SrIr2 (Fd-3m, cubic), -1% biaxial strain in the (001) plane
functional: PW91
average volume per atom: 19.3 Å3/atom

La3ScO6 (R3, rhombohedral), +1.6% biaxial strain in the (0001) plane
functional: DFT (PBEsol)
relative change in the (0001) interplanar spacing: -1.278 %

3R-tungsten(IV) selenide
functional: rVV10
crystal density: 8.848 g/cm^3
avg. NN distance rNN: 2.574 angstrom
cell parameter a: 3.355 angstrom
lattice constant c: 19.74 angstrom
average Se-site bond length (3 nearest neighbors): 2.574 angstrom
measured: WSe2 (2H, P63/mmc): density = 9.4 g/cm³

NaCr3Ni2O8 (Cm, monoclinic)
functional: PBE+U
cell parameter a: 10.44 angstrom
b-axis length: 5.971 angstrom
lattice constant c: 6.144 angstrom
lattice angle β of the conventional cell: 125.9 deg

anhydrous lithium hydroxide (LiOH) (P4/nmm, tetragonal), +2% biaxial strain in the (001) plane, other dimensions held
functional: HSE06@PBE
calculated smallest valence-to-conduction band gap at the same k-point: 6.075 eV

LaYAl2O6 (R32, rhombohedral), -1.2% biaxial strain in the (0001) plane
functional: DFT (PBEsol)
cell parameter a: 5.246 angstrom
lattice constant c: 12.93 angstrom
crystal density: 6.106 g/cm^3
avg. NN distance rNN: 1.969 angstrom
shortest Al–neighbor distance in the first coordination shell: 1.874 angstrom
maximum first-shell bond length around aluminum: 1.894 angstrom

MnNbO4 (Cmmm)
functional: r2SCAN meta-GGA
remark: not the ground state
magnetization M: 0.67 μB per atom

NaNbSe2 (P6_3/mmc, hexagonal), +2.4% biaxial strain in the (0001) plane
functional: DFT (PBEsol)
relative change in the (0001) interplanar spacing: -1.587 %

YScIn2N4 (Pmm2, orthorhombic)
functional: DFT (PBE)
remark: doubtful
hole conductivity effective mass (directional harmonic mean): 0.694 mₑ

Pb2TiSnO6 (I4mm)
functional: DFT-LDA
remark: doubtful: it includes the strain energy of another functional's geometry
formation energy: -2.04 eV/atom

h-BN (P63/mmc), at 3 GPa
functional: GW (G0W0@PBE)
calculated energy band gap: 4.78 eV
measured: BN (hexagonal, P63/mmc) at ambient pressure: band gap = 5.96 eV (indirect)

K2SrC2O6 (R-3m, rhombohedral)
functional: DFT (PBEsol)
lowest zone-center optical phonon frequency (negative if imaginary): 62.41 cm-1
one-third of the trace of the high-frequency dielectric tensor: 2.549
isotropically averaged refractive index n(λ → ∞): 1.596
birefringence (ne − no): -0.163